First-principles data

Q: What does transition-state theory on optB88-vdW//r2SCAN+rVV10 give for the reaction Mo(NMe2)4 → Mo(NMe2)3* + NMe2* (Mo(NMe2)4 = tetrakis(dimethylamido)molybdenum) at a full inhibitor layer of butanethiol (bound by BuSH → C4H9S* + ½ H2; 6.1 per nm²) on clean (110) facet of W (surface cell area 1.48 nm², p = 10 Pa) (remark: not checked against measurements; a surface atom is drawn up, over an unknown barrier; from a constrained structure, not a true saddle; the final products' energy is unknown; with estimated vibrations)?
A: The log10 of the net rate per site in s⁻¹, ignoring competing reactions (150 °C) is -105.1, the log10 of the net rate per site in s⁻¹, ignoring competing reactions (250 °C) is -86.2 and the log10 of the net rate per site in s⁻¹, ignoring competing reactions (350 °C) is -73.4.

Task: estimate the transition-state theory on r2SCAN+rVV10 result for the reaction [C4H9S]* + TiI4 → I* + [C4H9S]TiI3 at a full inhibitor layer of butanethiol (bound by BuSH → C4H9S* + ½ H2; 5.6 per nm²) on TiN(100) (clean surface) (surface cell area 1.78 nm², p = 10 Pa) (remark: not checked against measurements; from a constrained structure, not a true saddle; its electronic state is in doubt; the final products' energy is unknown; the reference layer relaxed to a lower form; the top may be a constrained point on the way into the layer; with estimated vibrations).
Answer: log10 of the net rate per site in s⁻¹, ignoring competing reactions (250 °C) -33.5, log10 of the net rate per site in s⁻¹, ignoring competing reactions (400 °C) -26.3 and log10 of the net rate per site in s⁻¹, ignoring competing reactions (550 °C) -21.8

Task: estimate the transition-state theory on r2SCAN+rVV10 result for the reaction O-[C3H9Si]* + Ta(NtBu)(NMe2)3 → O-Ta(NtBu)(NMe2)2* + [C3H9Si]NMe2 (Ta(NtBu)(NMe2)3 = (tert-butylimido)tris(dimethylamido)tantalum) at a full inhibitor layer of (dimethylamino)trimethylsilane (bound by SiMe3(NMe2) + H* → SiC3H9* + C2H7N; 2.8 per nm²) on a-SiO2 with a surface OH coverage of 4.1 per nm² (surface cell area 1.45 nm², p = 10 Pa) (remark: not checked against measurements; from a constrained structure, not a true saddle; one patch of a glass that a learned potential made; the slab has a lower form; with estimated vibrations).
Answer: log10 of the prefactor of the reaction from the adsorbed state in s⁻¹ (250 °C) 11.7 and log10 of the rate constant of the reaction from the adsorbed state in s⁻¹ (250 °C) -13.8

Q: What does optB88-vdW//r2SCAN+rVV10 give for the reaction C7H8N* + H* → toluidine at a full inhibitor layer of p-toluidine (bound by toluidine + OH* → C7H8N* + H2O; 4.2 per nm²) on a-HfO2 with a surface OH coverage of 6.7 per nm² (1.19 nm² supercell) (remark: r2SCAN+rVV10 missed its lab check on layers' densities and losses; one patch of a glass that a learned potential made)?
A: The activation barrier is 0.64 eV, the reaction energy (to the adsorbed products) is 0.27 eV, the reaction energy (to the separated products) is 1.59 eV and the desorption energy of the gaseous product is 1.32 eV.

Task: estimate the transition-state theory on r2SCAN+rVV10 result for the reaction Ru(tmm)(CO)3 → Ru(tmm)(CO)2* + CO* (Ru(tmm)(CO)3 = tricarbonyl(trimethylenemethane)ruthenium) at a full inhibitor layer of octylphosphonic acid (bound by OctPO3H2 → PC8H18O3* + ½ H2; 5.7 per nm²) on clean (0001) facet of Ru (surface cell area 1.57 nm², p = 10 Pa) (remark: not checked against measurements; a surface atom is drawn up, over an unknown barrier; an inhibitor lifts off the surface, over an unknown barrier; from a constrained structure, not a true saddle; includes a rearrangement of the surface; other bonds change too; the final products' energy is unknown; the top may be a constrained point on the way into the layer; with estimated vibrations).
Answer: log10 of the net rate per site in s⁻¹, ignoring competing reactions (150 °C) -93.1, log10 of the net rate per site in s⁻¹, ignoring competing reactions (250 °C) -75.5 and log10 of the net rate per site in s⁻¹, ignoring competing reactions (350 °C) -63.6

Q: What does transition-state theory on optB88-vdW//r2SCAN+rVV10 give for the reaction C5H13O2Si* + H2 → C5H14O2Si + H* at a full inhibitor layer of trimethoxy(propyl)silane (bound by Si(nPr)(OMe)3 → SiC5H13O2* + CH2O* + ½ H2; 2.0 per nm²) on clean (110) facet of Mo (surface cell area 1.54 nm², p = 10 Pa) (remark: r2SCAN+rVV10 missed its lab check on layers' densities and losses; a lower path may exist; an unconfirmed saddle; the saddle may be that of another motion; with estimated vibrations)?
A: The Arrhenius activation energy of the reaction from the adsorbed state (250 °C) is 1.07 eV, the log10 of the rate constant of the reaction from the adsorbed state in s⁻¹ (250 °C) is 0.0, the log10 of the reverse rate constant in s⁻¹ (250 °C) is 1.8 and the log10 of the reaction probability per collision (250 °C) is -11.5.

Task: estimate the r2SCAN+rVV10 result for the reaction Si-H* + Ru(tmm)(CO)3 → Si-Ru(CO)3(tmm·H)* (Ru(tmm)(CO)3 = tricarbonyl(trimethylenemethane)ruthenium) on OH- and H-passivated Si(100)-(2×1) with one of each on every dimer and the OH groups lined up on a single side of the row (1.18 nm² supercell) (remark: not checked against measurements).
Answer: reaction energy (from the separated reactants to the adsorbed products) -0.78 eV

Q: What does rev-vdW-DF2//r2SCAN+rVV10 give for H2O adsorbed on a full inhibitor layer of benzenethiol (bound by PhSH → C6H5S* + ½ H2; 5.4 per nm²) on clean (111) facet of Cu (1.48 nm² supercell) (remark: r2SCAN+rVV10 missed its lab check on layers' densities and losses; includes a rearrangement of the surface)?
A: The molecular adsorption energy (negative if bound) is 0.14 eV.

Q: What does transition-state theory on ωB97M-V//r2SCAN+rVV10 give for the reaction O-[C6H12BO2]* + MoO2Cl2 → O-MoOCl2(O[C6H12BO2])* at a full inhibitor layer of pinacolborane (bound by HBpin + H* → BC6H12O2* + H2; 2.7 per nm²), less one molecule per cell, on a-Al2O3 with a surface OH coverage of 7.2 per nm² (surface cell area 1.11 nm², p = 10 Pa) (remark: not checked against measurements; one patch of a glass that a learned potential made; the product can fall back, so it assumes a further step that takes 1 s; the slab has a lower form; with estimated vibrations)?
A: The log10 of the net rate per site in s⁻¹, ignoring competing reactions (250 °C) is -12.4, the log10 of the net rate per site in s⁻¹, ignoring competing reactions (400 °C) is -12.1 and the log10 of the net rate per site in s⁻¹, ignoring competing reactions (550 °C) is -12.5.

Q: What does r2SCAN+rVV10 give for the reaction Ru(EtCp)* + H2 → RuH(EtCp)* + H* (with that H on an atom that held the fragment) on amorphous Si3N4 with 4.3 NH2 and 4.3 NH per nm², carrying the product of N-H* + Ru(EtCp)(NC4H4) → N-Ru(EtCp)* + pyrrole (1.16 nm² supercell) (remark: not checked against measurements; its edge-sharing tetrahedra may be unusually reactive; one patch of a glass that a learned potential made; the precursor's own reaction is doubtful; the slab has a lower form)?
A: The reaction energy (from the separated reactants to the adsorbed products) is -0.30 eV.